Calculated properties

Co-Pd-Mn compound Co3PdMn4 [No. 229] by r2SCAN meta-GGA → magnetic moment 2.16 μB per atom
lithium hydrogen selenide [No. 9], +1.6% uniaxial strain along [001], other dimensions held by PET-OMat-S (machine-learned potential) (remark: doubtful: a control may not isolate what it is meant to, or may not be quite as described) → lowest optical phonon at the zone centre (negative if imaginary) 76.34 cm⁻¹
Ga2AlN2P [No. 156], -1% biaxial strain in the (11-20) plane by LAK → density of states within about 0.2 eV of the Fermi level 0.041 states/eV per atom
Ca2Si3GeO10 [No. 2] by r2SCAN+rVV10 → formation energy -3.00 eV per atom
indium aluminum sulfide In3AlS6 [No. 8], at 2 GPa by HSE06+D3 → lattice constant a 6.523 Å, lattice constant b 3.725 Å, lattice constant c 17.81 Å, density 4.357 g/cm³, mean distance to the nearest neighbour 2.408 Å, shortest distance from S to its first shell of neighbours 2.166 Å
cesium sodium lanthanum chloride CsNa2LaCl6 [No. 146] by DFT (PBEsol) → static dielectric constant 6.5
CdGePSb [I212121] by r2SCAN meta-GGA → density 5.248 g/cm³, mean distance to the nearest neighbour 2.501 Å, lattice constant a 5.960 Å, lattice constant b 6.159 Å, lattice constant c 11.65 Å, mean distance from the Sb site to its 4 nearest neighbours 2.699 Å
V6GeSn [No. 200] by PET-OMat-S (machine-learned potential) → volume 14.4 Å³ per atom
K-Rb-Sr-Bi compound K3RbSr4Bi4 [No. 107] by DFT (PBEsol) → volume 45.0 Å³ per atom
Fe-Pt compound Fe2Pt [No. 227] by HSE06 hybrid DFT (remark: doubtful) → lowest optical phonon at the zone centre (negative if imaginary) 104.2 cm⁻¹
platinum telluride PtTe [No. 166], +1.6% biaxial strain in the (0001) plane by OFR2 → density of states within about 0.2 eV of the Fermi level 0.480 states/eV per atom, mean Fermi velocity 7.715 10⁵ m/s
GaAl3As3Sb [No. 160] by DFT (PBEsol) → hole mass (harmonic mean over directions) 0.160 m_e, shear modulus (Hill average) 36.86 GPa, Young's modulus (Hill average) 93.19 GPa, elastic constant C11 121.2 GPa, elastic constant C12 41.19 GPa
HfNbV2C4 [P2/m] by DFT (PBEsol) → elastic Debye temperature 752.1 K
lithium strontium copper fluoride LiSrCuF6 [No. 149], +2.25% uniaxial strain along [1-100], other dimensions held by HSE06 hybrid DFT (remark: without LO-TO splitting) → highest zone-center phonon 517 cm⁻¹
GaAl3P3Sb [Cm], -1% uniaxial strain along [010] by PET-OMat-S (machine-learned potential) → energy relative to the unstrained cell 0.757 meV/atom, uniaxial stress, positive in tension -1.070 GPa
PbCdSn2Te2Se2 [Pmmm] by PET-MAD-S 1.6 (machine-learned potential) → formation energy -0.42 eV per atom